BaLaCu₂Bi₂ [#164] by hybrid DFT (HSE06) -> ΔHf -0.73 eV per atom
CuVO₃ [#8] by DFT (PBEsol) -> ΔHf -1.74 eV per atom
ZrTaV2Ge2 [P4mm] by WC (remark: doubtful: it includes the strain energy of another functional's geometry) -> ΔHf -0.55 eV per atom
Sr₂Se₃S₃ [#1] by DFT (PBEsol) -> ΔHf -1.04 eV per atom
Sr₃Ag₂Mg₂P₄ [#164] by AM05 -> ΔHf -0.87 eV per atom
Y2NiAg [Amm2] by DFT (PBEsol) -> ΔHf -0.33 eV per atom
VRu₂Zn [#123] by hybrid DFT (HSE06) -> ΔHf -0.40 eV per atom
BaSnZnSb₂ [#36] by optB88-vdW (remark: doubtful: it includes the strain energy of another functional's geometry) -> ΔHf -0.48 eV per atom
HfZrS₂Te₂ [#8] by r2SCAN+D3(BJ) -> ΔHf -1.45 eV per atom
ZrMnAu₄ [#12] by DFT-LDA (remark: doubtful: it includes the strain energy of another functional's geometry) -> ΔHf -0.24 eV per atom
CaAgCdSi₂ [#119] by mBEEF -> ΔHf -0.22 eV per atom
ScAgIn₂ [#225] by DFT (PBEsol) -> ΔHf -0.25 eV per atom
MoHfTaC₃ [#44] by DFT (r2SCAN) -> ΔHf -0.61 eV per atom
MgCa₂F₆ [#162] by rMS-RPBEl -> ΔHf -3.52 eV per atom
MgInAlTe₄ [#82] by SCAN (remark: doubtful: it includes the strain energy of another functional's geometry) -> ΔHf -0.61 eV per atom
Ca2AsH [P-3m1] by PET-MAD-S 1.6 (machine-learned potential) -> ΔHf -0.80 eV per atom